Simulation summary

Crystal; Symmetry; System; Theory; Remark; Electron work function [eV]
Nb2Ti3C5; C2/m; (100)-oriented surface, 4.4-Å-thick slab; HISS; -; 4.21
Sr8N4O; F-43m; (001) surface, 10.8 Å film; r2SCAN; -; 2.66
Ta2RuAl3; P63/mmc; (10-10) surface, 4.4 Å film; r2SCAN+SOC; -; 3.96
WMo3; Fm-3m; (110) surface, 8.9 Å film; PBEsol; -; 4.73
LaZnAl; Imm2; (100)-oriented surface, 9.2-Å-thick slab; PBEsol; -; 3.45
Nb2Co2In; P4/mbm; (101) surface, 4.2 Å film; r2SCAN; -; 3.63
NiAs-type TiSe; -; (11-20)-oriented surface, 8.4-Å-thick slab; WC; -; 3.79
Zr2IrP; P21/m; (010)-oriented surface, 7.6-Å-thick slab; rev-vdW-DF2; -; 4.02
CrP; -; film with its surfaces parallel to the (100) planes, t ≈ 9 Å, outermost Cr atoms replaced with V; r2SCAN; doubtful; 4.40
Ca2IrZn6; P-3m1; (0001)-oriented surface, 11.9-Å-thick slab; PBEsol; -; 4.15
CoPt2Cu2; R3m; (11-20) surface, 4.0 Å film; r2SCAN; -; 4.64
Hf4CN; I41md; (100)-oriented surface, 3.8-Å-thick slab; r2SCAN; -; 3.77
Zr8CN2; C2/m; (010)-oriented surface, 7.7-Å-thick slab; r2SCAN+D3(BJ); -; 3.04
TaGeSb; P4/nmm; (100)-oriented surface, 5.6-Å-thick slab; r2SCAN+SOC; -; 4.68
TiNiCuAl; F-43m; (110)-oriented surface, 8.3-Å-thick slab; HSE06; -; 4.35
Nb2Co3Ag; Ama2; (010)-oriented surface, 12.4-Å-thick slab; HSE06; -; 3.80
Sc2C; P-3m1; (11-20)-oriented surface, 6.6-Å-thick slab; SOGGA; -; 2.95
Ca2PtPd; Fm-3m; (110) surface, 7.3 Å film; optB88-vdW; -; 3.48
BaMg2Au; Cmcm; (001)-oriented surface, 8.4-Å-thick slab; HSE06; -; 3.13
Au8Al; C2/m; (100)-oriented surface, 17.6-Å-thick slab; PBEsol; -; 4.95
Co3B; Pnma; (100) surface, 12.7 Å film; r2SCAN+rVV10; -; 4.59
Pt5Cu4; I4/mmm; (100)-oriented surface, 16.1-Å-thick slab; PBEsol; -; 4.98
CaNiIn2; Cmcm; (001) surface, 7.5 Å film; HSE06; -; 3.87
RuIn3; P42/mnm; (100)-oriented surface, 10.5-Å-thick slab; vdW-DF2; -; 3.99